DFT results

At the DFT (r2SCAN) level, Au2Pd3La (P6/mmm) shows a Drude plasma frequency of 3.98 eV, a square root of the mean-square Fermi velocity of 5.61 ×10⁵ m/s, a product of resistivity and mean free path of 19.3 ×10⁻¹⁶ Ω m², a lowest plasma frequency ω_p of 3.09 eV, a maximum plasma frequency of 5.34 eV and a best-axis ρλ of 12.3 ×10⁻¹⁶ Ω m².

According to DFT (r2SCAN), PdLa4S7 (C2/m) has a Drude plasma frequency of 0.73 eV, a square root of the mean-square Fermi velocity of 1.96 ×10⁵ m/s, a product of resistivity and mean free path of 218 ×10⁻¹⁶ Ω m², a lowest plasma frequency ω_p of 0.16 eV, a maximum plasma frequency of 1.20 eV and a best-axis ρλ of 90.2 ×10⁻¹⁶ Ω m².

According to DFT (r2SCAN), Pt7Ge2B2 (Cmmm) has a Drude plasma frequency of 4.81 eV, a square root of the mean-square Fermi velocity of 7.91 ×10⁵ m/s, a product of resistivity and mean free path of 18.0 ×10⁻¹⁶ Ω m², a lowest plasma frequency ω_p of 4.26 eV, a maximum plasma frequency of 5.07 eV and a best-axis ρλ of 15.1 ×10⁻¹⁶ Ω m².

At the DFT (r2SCAN) level, ZnTi6Sb (P-6m2) shows a Drude plasma frequency of 1.91 eV, a square root of the mean-square Fermi velocity of 1.78 ×10⁵ m/s, a product of resistivity and mean free path of 25.5 ×10⁻¹⁶ Ω m², a lowest plasma frequency ω_p of 1.40 eV, a maximum plasma frequency of 2.66 eV and a best-axis ρλ of 13.5 ×10⁻¹⁶ Ω m².

At the DFT (r2SCAN) level, Au4MgSc2Ca (R-3m) shows a Drude plasma frequency of 4.30 eV, a square root of the mean-square Fermi velocity of 5.05 ×10⁵ m/s, a product of resistivity and mean free path of 14.6 ×10⁻¹⁶ Ω m², a lowest plasma frequency ω_p of 4.24 eV, a maximum plasma frequency of 4.40 eV and a best-axis ρλ of 14.5 ×10⁻¹⁶ Ω m².

According to DFT (r2SCAN), Sn4InPt3Ba2 (P-4m2) has a Drude plasma frequency of 4.45 eV, a square root of the mean-square Fermi velocity of 6.98 ×10⁵ m/s, a product of resistivity and mean free path of 17.7 ×10⁻¹⁶ Ω m², a lowest plasma frequency ω_p of 3.22 eV, a maximum plasma frequency of 4.95 eV and a best-axis ρλ of 14.4 ×10⁻¹⁶ Ω m².

At the DFT (r2SCAN) level, Mn21Mo2C6 (Fm-3m) shows a Drude plasma frequency of 1.13 eV, a square root of the mean-square Fermi velocity of 1.14 ×10⁵ m/s, a product of resistivity and mean free path of 48.8 ×10⁻¹⁶ Ω m² and a transport spin polarization P_t of 47 %.

At the DFT (r2SCAN) level, Ga2ZnCa4 (R-3m) shows a Drude plasma frequency of 2.63 eV, a square root of the mean-square Fermi velocity of 3.19 ×10⁵ m/s, a product of resistivity and mean free path of 25.6 ×10⁻¹⁶ Ω m², a lowest plasma frequency ω_p of 2.53 eV, a maximum plasma frequency of 2.68 eV and a best-axis ρλ of 24.9 ×10⁻¹⁶ Ω m².

At the r2SCAN+U+rVV10 level, VInBr4 (C2/m) shows a Drude plasma frequency of 0.30 eV, a square root of the mean-square Fermi velocity of 1.25 ×10⁵ m/s, a product of resistivity and mean free path of 785 ×10⁻¹⁶ Ω m², a lowest plasma frequency ω_p of 0.14 eV, a maximum plasma frequency of 0.42 eV and a best-axis ρλ of 459 ×10⁻¹⁶ Ω m².

According to DFT (r2SCAN), IrNi2Cr (Pmm2) has a Drude plasma frequency of 3.78 eV, a square root of the mean-square Fermi velocity of 2.71 ×10⁵ m/s, a product of resistivity and mean free path of 10.1 ×10⁻¹⁶ Ω m², a lowest plasma frequency ω_p of 2.69 eV, a maximum plasma frequency of 4.72 eV and a best-axis ρλ of 7.12 ×10⁻¹⁶ Ω m².

At the DFT (r2SCAN) level, Rh4Cr (I4/m) shows a Drude plasma frequency of 6.46 eV, a square root of the mean-square Fermi velocity of 5.00 ×10⁵ m/s, a product of resistivity and mean free path of 6.42 ×10⁻¹⁶ Ω m², a lowest plasma frequency ω_p of 6.39 eV, a maximum plasma frequency of 6.60 eV and a best-axis ρλ of 6.23 ×10⁻¹⁶ Ω m².

At the DFT (r2SCAN) level, Ga2Pd2Ca (P4/nmm) shows a Drude plasma frequency of 4.67 eV, a square root of the mean-square Fermi velocity of 5.64 ×10⁵ m/s, a product of resistivity and mean free path of 13.8 ×10⁻¹⁶ Ω m², a lowest plasma frequency ω_p of 4.17 eV, a maximum plasma frequency of 4.90 eV and a best-axis ρλ of 11.8 ×10⁻¹⁶ Ω m².

At the DFT (r2SCAN) level, Hf2AuZn2 (P4/mbm) shows a Drude plasma frequency of 3.01 eV, a square root of the mean-square Fermi velocity of 3.56 ×10⁵ m/s, a product of resistivity and mean free path of 20.8 ×10⁻¹⁶ Ω m², a lowest plasma frequency ω_p of 2.20 eV, a maximum plasma frequency of 4.17 eV and a best-axis ρλ of 11.4 ×10⁻¹⁶ Ω m².

According to DFT (r2SCAN), NbNi3 (Pmmn) has a Drude plasma frequency of 3.45 eV, a square root of the mean-square Fermi velocity of 2.93 ×10⁵ m/s, a product of resistivity and mean free path of 13.6 ×10⁻¹⁶ Ω m², a lowest plasma frequency ω_p of 2.72 eV, a maximum plasma frequency of 3.84 eV and a best-axis ρλ of 10.5 ×10⁻¹⁶ Ω m².

At the DFT (r2SCAN) level, LaMgCu2 (R-3m) shows a Drude plasma frequency of 4.98 eV, a square root of the mean-square Fermi velocity of 5.34 ×10⁵ m/s, a product of resistivity and mean free path of 11.7 ×10⁻¹⁶ Ω m², a lowest plasma frequency ω_p of 3.21 eV, a maximum plasma frequency of 5.66 eV and a best-axis ρλ of 9.25 ×10⁻¹⁶ Ω m².

According to DFT (r2SCAN), AlPt9Hf2 (P4/mmm) has a Drude plasma frequency of 2.80 eV, a square root of the mean-square Fermi velocity of 3.81 ×10⁵ m/s, a product of resistivity and mean free path of 27.0 ×10⁻¹⁶ Ω m², a lowest plasma frequency ω_p of 2.41 eV, a maximum plasma frequency of 2.98 eV and a best-axis ρλ of 24.3 ×10⁻¹⁶ Ω m².